DFT results

* Al1 Cl6 Mn1 (C2, #5): r2SCAN+U+rVV10 in-plane hole mass 3.8 m_e, effective hole mass for density of states calculations 2.8 m_e, valence-band effective DOS at 300 K 1.1e+20 per cm³, splitting between the top valence band and the next same-spin band 0.80 eV, energy distance to the opposite-spin VBM 0.93 eV
* I4 Np1 Rb1 (P-1, #2): r2SCAN+rVV10 in-plane hole mass 4.8 m_e, effective hole mass for density of states calculations 3.0 m_e, valence-band effective DOS at 300 K 1.3e+20 per cm³, splitting between the top valence band and the next same-spin band 0.10 eV, energy distance to the opposite-spin VBM 0.95 eV
* Br6 Pb1 Pu1 (C2/m, #12): r2SCAN+rVV10 in-plane hole mass 0.69 m_e, effective hole mass for density of states calculations 1.4 m_e, valence-band effective DOS at 300 K 4.1e+19 per cm³, splitting between the top valence band and the next same-spin band 0.35 eV, energy distance to the opposite-spin VBM 0.36 eV
* GdIrI6 (C2): r2SCAN+rVV10 in-plane hole mass 2.6 m_e, effective hole mass for density of states calculations 2.3 m_e, valence-band effective DOS at 300 K 9e+19 per cm³, splitting between the top valence band and the next same-spin band 0.23 eV, energy distance to the opposite-spin VBM 0.03 eV
* Br6 Np1 Sr1 (C2/m, #12): r2SCAN+rVV10 in-plane hole mass 7.8 m_e, effective hole mass for density of states calculations 3.5 m_e, valence-band effective DOS at 300 K 1.6e+20 per cm³, splitting between the top valence band and the next same-spin band 0.01 eV, energy distance to the opposite-spin VBM 0.48 eV
* C16H20CoMo6N6O22 (P-1, #2): r2SCAN+rVV10 in-plane hole mass 12 m_e, effective hole mass for density of states calculations 8.3 m_e, valence-band effective DOS at 300 K 6e+20 per cm³, splitting between the top valence band and the next same-spin band 0.01 eV, energy distance to the opposite-spin VBM 0.58 eV
* I6 Mn2 Ni1 (C2/m, #12): r2SCAN+U+rVV10 in-plane hole mass 1.1 m_e, effective hole mass for density of states calculations 2.6 m_e, valence-band effective DOS at 300 K 1e+20 per cm³, splitting between the top valence band and the next same-spin band 0.00 eV, energy distance to the opposite-spin VBM 0.37 eV
* C5H5CoN7O2 (P2_1/c, #14): r2SCAN+rVV10 in-plane hole mass 22 m_e, effective hole mass for density of states calculations 9.1 m_e, valence-band effective DOS at 300 K 6.9e+20 per cm³, splitting between the top valence band and the next same-spin band 0.00 eV, energy distance to the opposite-spin VBM 0.37 eV
* Np1 S4 Tl4 (C2/m, #12): r2SCAN+rVV10 in-plane hole mass 1.2 m_e, effective hole mass for density of states calculations 0.66 m_e, valence-band effective DOS at 300 K 1.3e+19 per cm³, splitting between the top valence band and the next same-spin band 0.32 eV, energy distance to the opposite-spin VBM 0.35 eV
* Cl6 Mn1 Nb1 (C2/c, #15): r2SCAN+U+rVV10 in-plane hole mass 11 m_e, effective hole mass for density of states calculations 6.3 m_e, valence-band effective DOS at 300 K 4e+20 per cm³, splitting between the top valence band and the next same-spin band 0.00 eV, energy distance to the opposite-spin VBM 1.32 eV
* Mn5SnO12 (C2/m): r2SCAN+U+rVV10 in-plane hole mass 5.0 m_e, effective hole mass for density of states calculations 9.7 m_e, valence-band effective DOS at 300 K 7.6e+20 per cm³, splitting between the top valence band and the next same-spin band 0.04 eV, energy distance to the opposite-spin VBM 0.19 eV
* MnSnF4 (C2): r2SCAN+U+rVV10 in-plane hole mass 3.6 m_e, effective hole mass for density of states calculations 4.9 m_e, valence-band effective DOS at 300 K 2.7e+20 per cm³, splitting between the top valence band and the next same-spin band 0.05 eV, energy distance to the opposite-spin VBM 0.07 eV
* C7H7CuNO6 (C2/c): r2SCAN+rVV10 in-plane hole mass 9.3 m_e, effective hole mass for density of states calculations 9.8 m_e, valence-band effective DOS at 300 K 7.7e+20 per cm³, splitting between the top valence band and the next same-spin band 0.00 eV, energy distance to the opposite-spin VBM 0.27 eV
* CuCr2O7·2H2O (P2_1/c, #14): r2SCAN+rVV10 in-plane hole mass 14 m_e, effective hole mass for density of states calculations 8.3 m_e, valence-band effective DOS at 300 K 6.1e+20 per cm³, splitting between the top valence band and the next same-spin band 0.00 eV, energy distance to the opposite-spin VBM 0.33 eV
* Cl6 Mn1 Y1 (C2, #5): r2SCAN+U+rVV10 in-plane hole mass 3.0 m_e, effective hole mass for density of states calculations 2.0 m_e, valence-band effective DOS at 300 K 7.2e+19 per cm³, splitting between the top valence band and the next same-spin band 0.82 eV, energy distance to the opposite-spin VBM 0.89 eV
* F9 O2 Rb1 Re2 (P2/c, #13): r2SCAN+rVV10 in-plane hole mass 16 m_e, effective hole mass for density of states calculations 14 m_e, valence-band effective DOS at 300 K 1.3e+21 per cm³, splitting between the top valence band and the next same-spin band 0.02 eV, energy distance to the opposite-spin VBM 0.02 eV
* Cl6 Li1 Ti2 (C2/m, #12): r2SCAN+U+rVV10 in-plane hole mass 4.4 m_e, effective hole mass for density of states calculations 10 m_e, valence-band effective DOS at 300 K 8e+20 per cm³, splitting between the top valence band and the next same-spin band 0.31 eV, energy distance to the opposite-spin VBM 2.63 eV
* Br2 Pa1 S2 (C2/m, #12): r2SCAN+rVV10 in-plane hole mass 3.4 m_e, effective hole mass for density of states calculations 5.2 m_e, valence-band effective DOS at 300 K 3e+20 per cm³, splitting between the top valence band and the next same-spin band 0.45 eV, energy distance to the opposite-spin VBM 1.81 eV
* C12H12CoN10O2 (Aea2, #41): r2SCAN+rVV10 in-plane hole mass 20 m_e, effective hole mass for density of states calculations 11 m_e, valence-band effective DOS at 300 K 9.2e+20 per cm³, splitting between the top valence band and the next same-spin band 0.00 eV, energy distance to the opposite-spin VBM 0.19 eV
* AlCrSe3 (Cmc21): r2SCAN+rVV10 in-plane hole mass 2.0 m_e, effective hole mass for density of states calculations 1.3 m_e, valence-band effective DOS at 300 K 3.9e+19 per cm³, splitting between the top valence band and the next same-spin band 0.00 eV, energy distance to the opposite-spin VBM 0.09 eV
* Br3 Pa1 (P-1, #2): r2SCAN+rVV10 in-plane hole mass 2.8 m_e, effective hole mass for density of states calculations 7.3 m_e, valence-band effective DOS at 300 K 4.9e+20 per cm³, splitting between the top valence band and the next same-spin band 0.21 eV
* Br1 I2 Pu1 (Immm, #71): r2SCAN+rVV10 in-plane hole mass 3.5 m_e, effective hole mass for density of states calculations 2.2 m_e, valence-band effective DOS at 300 K 8e+19 per cm³, splitting between the top valence band and the next same-spin band 0.07 eV, energy distance to the opposite-spin VBM 0.95 eV
* C7H8MnN4O3 (P-1, #2): r2SCAN+rVV10 in-plane hole mass 5.6 m_e, effective hole mass for density of states calculations 6.6 m_e, valence-band effective DOS at 300 K 4.3e+20 per cm³, splitting between the top valence band and the next same-spin band 0.39 eV, energy distance to the opposite-spin VBM 0.01 eV
* CrOCl (chromium(III) oxychloride) (Pmmn, #59): r2SCAN+U+rVV10 in-plane hole mass 0.95 m_e, effective hole mass for density of states calculations 0.94 m_e, valence-band effective DOS at 300 K 2.3e+19 per cm³, splitting between the top valence band and the next same-spin band 0.45 eV, energy distance to the opposite-spin VBM 1.61 eV